First-principles data

α-cristobalite SiO2(101) with 4.9 single silanols per nm², band of the Si-O stretch of O bonded to Ge and Si (mixed with the Ge-O stretch of O bonded to Ge and Si; one mode per cell) at the reacting site after the step Ge-O-H* + Hf(NMe2)4 → Ge-O-Hf(NMe2)3* + HNMe2 (earlier: GeCl4 binds at O-H and loses Cl as HCl, then H2O replaces the grafted group's Cl with OH, releasing HCl (three times)), 1.6 nm² cell
functional: GGA-PBEsol
remark: such values missed their lab check in r2SCAN+rVV10; the product may have lower forms
harmonic frequency: 1066 cm⁻¹